Calculated properties

1. SrPtIn (Pnma), r2SCAN structure, axes b < a < c: PBEsol + Boltzmann transport with a constant mean free path (remark: the same calculation in r2SCAN missed its lab check; so anisotropic that a polycrystal's value can lie far from the mean) ordinary weak-field Hall coefficient at 295 K (negative if electron-like) (field along a) 3.64 ×10⁻¹⁰ m³/C, ordinary weak-field Hall coefficient at 295 K (negative if electron-like) (field along b) -4.28 ×10⁻¹⁰ m³/C, ordinary weak-field Hall coefficient at 295 K (negative if electron-like) (field along c) 2.31 ×10⁻¹⁰ m³/C, ordinary weak-field Hall coefficient at 295 K (negative if electron-like) (averaged over directions) 0.556 ×10⁻¹⁰ m³/C
2. Pt5SiSb (P4/mmm), at the r2SCAN equilibrium geometry: r²SCAN+SOC + Boltzmann transport with a constant relaxation time (remark: the same calculation in r2SCAN missed its lab check on Hall coefficients for a constant mean free path) ordinary weak-field Hall coefficient at 295 K (negative if electron-like) (field along a) -2.98 ×10⁻¹⁰ m³/C, ordinary weak-field Hall coefficient at 295 K (negative if electron-like) (field along c) 2.34 ×10⁻¹⁰ m³/C, ordinary weak-field Hall coefficient at 295 K (negative if electron-like) (averaged over directions) -1.21 ×10⁻¹⁰ m³/C
3. BaMo3Se3 (P6_3/m), at the r2SCAN equilibrium geometry: LAK + Boltzmann transport with a constant relaxation time (remark: the same calculation in r2SCAN missed its lab check on Hall coefficients for a constant mean free path; the mean Hall coefficient's sign depends on the scattering that is assumed; may not be converged; so anisotropic that a polycrystal's value can lie far from the mean; numerically unsure, as it hardly conducts in one direction) ordinary weak-field Hall coefficient at 295 K (negative if electron-like) (field along a) -5.54 ×10⁻¹⁰ m³/C, ordinary weak-field Hall coefficient at 295 K (negative if electron-like) (field along c) 103 ×10⁻¹⁰ m³/C, ordinary weak-field Hall coefficient at 295 K (negative if electron-like) (averaged over directions) 30.6 ×10⁻¹⁰ m³/C
4. BaSn3 (P6_3/mmc), at the r2SCAN equilibrium geometry: r²SCAN + Boltzmann transport with a constant relaxation time (remark: this method missed its lab check on Hall coefficients for a constant mean free path; so anisotropic that a polycrystal's value can lie far from the mean) ordinary weak-field Hall coefficient at 295 K (negative if electron-like) (field along a) -0.506 ×10⁻¹⁰ m³/C, ordinary weak-field Hall coefficient at 295 K (negative if electron-like) (field along c) -25.5 ×10⁻¹⁰ m³/C, ordinary weak-field Hall coefficient at 295 K (negative if electron-like) (averaged over directions) -8.82 ×10⁻¹⁰ m³/C
5. Chevrel phase LiMo6Se8 (R-3), at the r2SCAN equilibrium geometry: r²SCAN + Boltzmann transport with a constant mean free path (remark: this method missed its lab check; the mean Hall coefficient's sign depends on the scattering that is assumed; the bands' parts of the mean Hall coefficient nearly cancel, so unequal scattering could change even its sign) ordinary weak-field Hall coefficient at 295 K (negative if electron-like) (field along a) 2.50 ×10⁻¹⁰ m³/C, ordinary weak-field Hall coefficient at 295 K (negative if electron-like) (field along c) -3.11 ×10⁻¹⁰ m³/C, ordinary weak-field Hall coefficient at 295 K (negative if electron-like) (averaged over directions) 0.630 ×10⁻¹⁰ m³/C
6. CrB-type ScSi, r²SCAN meta-GGA geometry, axes labelled b, a, c from longest to shortest: HSE06 + Boltzmann transport with a constant relaxation time (remark: the same calculation in r2SCAN missed its lab check on Hall coefficients for a constant mean free path; so anisotropic that a polycrystal's value can lie far from the mean) ordinary weak-field Hall coefficient at 295 K (negative if electron-like) (field along a) 0.371 ×10⁻¹⁰ m³/C, ordinary weak-field Hall coefficient at 295 K (negative if electron-like) (field along b) 3.26 ×10⁻¹⁰ m³/C, ordinary weak-field Hall coefficient at 295 K (negative if electron-like) (field along c) 7.76 ×10⁻¹⁰ m³/C, ordinary weak-field Hall coefficient at 295 K (negative if electron-like) (averaged over directions) 3.80 ×10⁻¹⁰ m³/C
7. Sr4Bi3 (I-43d), r2SCAN structure: r²SCAN+SOC + Boltzmann transport with a constant relaxation time (remark: the same calculation in r2SCAN missed its lab check on Hall coefficients for a constant mean free path; without dispersion, so weakly bound layers or chains may lie too far apart) ordinary weak-field Hall coefficient at 295 K (negative if electron-like) 50.0 ×10⁻¹⁰ m³/C
8. CaGaSn (P6_3/mmc), at the r2SCAN equilibrium geometry: r²SCAN+SOC + Boltzmann transport with a constant relaxation time (remark: the same calculation in r2SCAN missed its lab check on Hall coefficients for a constant mean free path; a component's sign depends on the scattering that is assumed) ordinary weak-field Hall coefficient at 295 K (negative if electron-like) (field along a) -7.96 ×10⁻¹⁰ m³/C, ordinary weak-field Hall coefficient at 295 K (negative if electron-like) (field along c) 6.76 ×10⁻¹⁰ m³/C, ordinary weak-field Hall coefficient at 295 K (negative if electron-like) (averaged over directions) -3.05 ×10⁻¹⁰ m³/C
9. LuPt2B (P6_222), at the r2SCAN equilibrium geometry: LAK + Boltzmann transport with a constant relaxation time (remark: the same calculation in r2SCAN missed its lab check on Hall coefficients for a constant mean free path; the mean Hall coefficient's sign depends on the scattering that is assumed) ordinary weak-field Hall coefficient at 295 K (negative if electron-like) (field along a) -6.34 ×10⁻¹⁰ m³/C, ordinary weak-field Hall coefficient at 295 K (negative if electron-like) (field along c) 8.69 ×10⁻¹⁰ m³/C, ordinary weak-field Hall coefficient at 295 K (negative if electron-like) (averaged over directions) -1.33 ×10⁻¹⁰ m³/C
10. Zr5AlSn3 (P6_3/mcm), at the r2SCAN equilibrium geometry: r²SCAN + Boltzmann transport with a constant relaxation time (remark: this method missed its lab check on Hall coefficients for a constant mean free path; so anisotropic that a polycrystal's value can lie far from the mean) ordinary weak-field Hall coefficient at 295 K (negative if electron-like) (field along a) -1.38 ×10⁻¹⁰ m³/C, ordinary weak-field Hall coefficient at 295 K (negative if electron-like) (field along c) 8.10 ×10⁻¹⁰ m³/C, ordinary weak-field Hall coefficient at 295 K (negative if electron-like) (averaged over directions) 1.78 ×10⁻¹⁰ m³/C
11. LuNiGa2 (Cmcm), r2SCAN cell and atomic positions, with b > c > a: PBEsol + Boltzmann transport with a constant mean free path (remark: the same calculation in r2SCAN missed its lab check) ordinary weak-field Hall coefficient at 295 K (negative if electron-like) (field along a) 2.29 ×10⁻¹⁰ m³/C, ordinary weak-field Hall coefficient at 295 K (negative if electron-like) (field along b) 6.47 ×10⁻¹⁰ m³/C, ordinary weak-field Hall coefficient at 295 K (negative if electron-like) (field along c) 2.58 ×10⁻¹⁰ m³/C, ordinary weak-field Hall coefficient at 295 K (negative if electron-like) (averaged over directions) 3.78 ×10⁻¹⁰ m³/C
12. ZrIn3 (I4/mmm), at the r2SCAN equilibrium geometry: r²SCAN+SOC + Boltzmann transport with a constant relaxation time (remark: the same calculation in r2SCAN missed its lab check on Hall coefficients for a constant mean free path; so anisotropic that a polycrystal's value can lie far from the mean) ordinary weak-field Hall coefficient at 295 K (negative if electron-like) (field along a) -7.24 ×10⁻¹⁰ m³/C, ordinary weak-field Hall coefficient at 295 K (negative if electron-like) (field along c) -3.98 ×10⁻¹⁰ m³/C, ordinary weak-field Hall coefficient at 295 K (negative if electron-like) (averaged over directions) -6.16 ×10⁻¹⁰ m³/C